{"formula": "As replacing Al near the interface between an Al₂O₃ overlayer and cation-terminated In₀.₅Ga₀.₅As(001)", "case": "5.8 Å into the amorphous Al2O3 from interface 1, the upper cation-terminated (001) face of In0.5Ga0.5As against Al2O3, at a site bonded to 5 O", "xc": "HSE06", "remark": "one site in one model; one charge is only metastable; includes a wider rearrangement of the stack; not converged with the cell's size; this method missed its lab check", "+2/0 trap level above the In₀.₅Ga₀.₅As valence band edge [eV]": -0.33, "conduction band minimum of In₀.₅Ga₀.₅As minus the (+2/0) charge transition level [eV]": 0.85, "(+2/0) charge transition level above the VBM of amorphous Al₂O₃ [eV]": 1.78, "depth of the (+2/0) defect level below the conduction band edge of amorphous Al₂O₃ [eV]": 3.66, "+1/0 trap level above the In₀.₅Ga₀.₅As valence band edge [eV]": -1.43, "conduction band minimum of In₀.₅Ga₀.₅As minus the (+1/0) charge transition level [eV]": 1.95}